Relaxed structures from a DFT study of the gas-phase protolysis Ru(CH2CHCH2)2(cod) + HCl → Ru(CH2CHCH2)(cod)Cl + CH3CHCH2; cod: 1,5-cyclooctadiene

They can include metastable forms and fragments. Learned potentials proposed many of the starting structures.

The products' complex (14 C, 1 Cl, 23 H and 1 Ru atoms, singlet), relaxed in ωB97X-D3(BJ):
39
pbc="F F F"
Ru -0.531 -0.003 0.269
C -1.375 -1.895 0.938
H -0.909 -2.757 0.458
H -1.502 -1.986 2.02
C -2.375 -1.15 0.246
H -3.144 -0.639 0.83
C -2.179 -0.762 -1.085
H -2.906 -0.083 -1.533
H -1.673 -1.409 -1.803
C -0.289 2.327 -0.16
H 0.665 2.451 -0.663
H -0.4 2.793 0.821
C -1.412 1.968 -0.863
H -1.29 1.705 -1.919
C -2.805 2.346 -0.432
H -3.557 1.585 -0.683
H -3.087 3.27 -0.966
C 1.387 0.649 1.198
H 1.156 1.521 1.813
C 1.012 -0.583 1.741
H 0.502 -0.548 2.706
C 1.668 -1.9 1.399
H 2.666 -1.946 1.872
H 1.078 -2.707 1.858
C 1.77 -2.129 -0.114
H 2.746 -1.789 -0.495
H 1.73 -3.207 -0.33
C 0.661 -1.428 -0.891
H -0.02 -2.113 -1.398
C 0.81 -0.152 -1.445
H 0.24 0.074 -2.353
C 2.103 0.627 -1.281
H 2.901 0.111 -1.845
H 1.998 1.606 -1.772
C 2.523 0.812 0.193
H 3.327 0.104 0.45
H 2.964 1.812 0.323
Cl -1.605 0.894 2.246
H -2.848 2.531 0.648

An intermediate (14 C, 1 Cl, 23 H and 1 Ru atoms, singlet), relaxed in ωB97X-D3(BJ):
39
pbc="F F F"
Ru -0.615 0.176 -0.076
C -1.646 -1.861 0.43
H -1.01 -2.612 -0.037
H -1.929 -2.043 1.469
C -2.413 -0.995 -0.327
H -3.299 -0.532 0.109
C -2.057 -0.659 -1.72
H -2.844 -0.136 -2.275
H -1.644 -1.481 -2.315
C -0.313 2.317 -0.601
H -0.121 2.489 -1.666
H 0.366 2.782 0.113
C -1.661 2.071 -0.243
H -2.396 2.025 -1.055
C -1.986 1.544 1.024
H -1.446 1.868 1.917
H -3.022 1.251 1.214
C 0.858 0.796 1.433
H 0.468 1.687 1.927
C 0.31 -0.425 1.836
H -0.469 -0.394 2.605
C 1.066 -1.734 1.72
H 1.865 -1.744 2.484
H 0.389 -2.558 1.989
C 1.657 -1.975 0.317
H 2.718 -1.685 0.293
H 1.645 -3.054 0.102
C 0.923 -1.244 -0.803
H 0.426 -1.885 -1.538
C 1.269 0.032 -1.254
H 0.971 0.315 -2.273
C 2.368 0.866 -0.637
H 3.345 0.455 -0.95
H 2.313 1.874 -1.07
C 2.279 0.942 0.895
H 2.915 0.176 1.364
H 2.681 1.908 1.238
Cl -0.754 1.266 -3.738
H -1.207 0.178 -1.903
